Task: estimate the PBEsol+DMFT result for Mn_Pd[0] (site 1 of 4) in Sc2MnPd9 (P4/mmm) (24-atom cell).
Answer: largest lasting moment of a d shell in the paramagnet 4.064 μB and largest instantaneous moment of a d shell 4.140 μB

Task: estimate the DFT (PBEsol) result for AuZnGe (F-43m).
Answer: volume 18 Å³/atom

Q: What does HSE06 hybrid DFT give for Pb_Si (next to 4 Hf and 4 Si) in ZrSi2-type hafnium disilicide (12.5% Pb) (remark: doubtful: the k-mesh, or the interpolation on it, may be too coarse)?
A: The density of states within about 0.4 eV of the Fermi level is 0.243 states/eV per atom.

Q: What does r2SCAN meta-GGA give for V_Nb[0] (next to 3 S and 3 Se) in Nb2Sn2S7Se (P3m1) (36-atom cell, from the pure elements) (remark: doubtful: it includes the strain energy of another functional's geometry)?
A: The formation energy is 4.3 eV.

Q: What does DFT-LDA give for As substituting for Se (site 4 of 6) in TeSe3O (P1) (1 in 18)?
A: The computed widest gap near the Fermi level is 0.969 eV and the computed gap between filled and empty levels is 0.000 eV.

Task: estimate the r2SCAN meta-GGA result for Sn2PbP2Se6 (P-3).
Answer: elastic constant C33 55.27 GPa, elastic constant C44 18.58 GPa, energy of mixing from Sn3P2Se6 and Pb3P2Se6 in the P-3 structure 6.067 meV/atom, Poisson's ratio (Hill average) 0.361, longitudinal speed of sound in a polycrystal 3.127 km/s and transverse speed of sound in a polycrystal 1.456 km/s

Task: estimate the r2SCAN meta-GGA result for the (010) surface plane of BaAg5Zn2 (Immm) (11.4 Å film) (remark: doubtful).
Answer: density of states within about 0.2 eV of the Fermi level 0.359 states/eV per atom

Task: estimate the r²SCAN+D3(BJ)-ATM result for a neutral Cl vacancy (site 1 of 2) in KNaSn2Cl6 (R3) (30-atom cell).
Answer: net spin moment of the cell 1 μB and largest spin moment on one atom 0.272 μB

Q: What does EAM (force field) give for Fe8Pt4NiPd (Amm2) (remark: doubtful: it relaxed to a cell whose proportions differ from the given one's by over 8%)?
A: The volume is 12 Å³/atom.

Task: estimate the r2SCAN meta-GGA result for CdSnHg2Se4 (Pmn2_1).
Answer: computed band gap 1.0 eV

Task: estimate the r2SCAN meta-GGA result for the (110) surface plane of Ta2MoPd (P4/mmm) (6.9 Å film).
Answer: work function 4.6 eV

Task: estimate the r2SCAN meta-GGA result for YRh4Si2 (P4_2/mnm).
Answer: density of states within about 0.4 eV of the Fermi level 0.597 states/eV per atom

Task: estimate the DFT (PBEsol) result for a neutral N vacancy (next to 4 In) in In4GaN5 (Imm2) (30-atom cell, from the pure elements).
Answer: formation energy 1.4 eV

Task: estimate the HSE06 hybrid DFT result for the (010) surface plane of Ba2ThCu2S5 (C2/m) (8.1 Å film).
Answer: computed smallest direct gap 2.167 eV

Q: What does DFT (PBEsol) give for the (100) surface plane of dicobalt germanide (Co2Ge) (Pnma) (4.9 Å film)?
A: The density of states within about 0.2 eV of the Fermi level is 1.173 states/eV per atom and the largest spin moment on one atom is 1.594 μB.

Q: What does HSE06 hybrid DFT give for the (101) surface of AgTaO3 (P4/mbm) (4.8 Å film) (remark: doubtful: the cells may differ in a second way, such as a distortion that only some of them made, so their differences needn't come from the stated change)?
A: The ionization potential is 7.0 eV.

Q: What does DFT (PBEsol) give for AgCd2GaS4 (I-42m)?
A: The electron effective mass is 0.12 m_e.

Q: What does r2SCAN meta-GGA give for Li substituting for Ga in Nb4GaC2P (P-6m2) (1 in 4)?
A: The substitution energy is 1.3 eV.

Q: What does optB88-vdW give for the (110) surface plane of Hf3MoRu2 (P4/mmm) (4.5 Å film)?
A: The work function is 4.2 eV.

Task: estimate the DFT-LDA result for Y4Cd2MgZnAs4O4 (I-42m) (remark: doubtful: it includes the strain energy of another functional's geometry).
Answer: energy of mixing from Y2CdZnAs2O2 and Y2CdMgAs2O2 in the P-4m2 structure 1.973 meV/atom

Q: What does PET-OMAD-S (machine-learned potential) give for the (11-20) surface plane of CdAlAsSe (R3m) (8.2 Å film)?
A: The surface energy is 0.5 J/m2.

Q: What does r2SCAN meta-GGA give for AgAlSnSe4 (Imma) (remark: doubtful: the gap is so narrow that the bands may be inverted)?
A: The hole mass (harmonic mean over directions) is 0.544 m_e.

Task: estimate the r²SCAN+SOC result for the (100) surface plane of Mg2Pd2In3 (C2/m) (13.7 Å film).
Answer: computed band gap 0.0 eV

Q: What does HSE06 hybrid DFT give for the (11-20) surface plane of FeCo7 (P-6m2) (3.7 Å film) (remark: doubtful)?
A: The work function is 4.0 eV.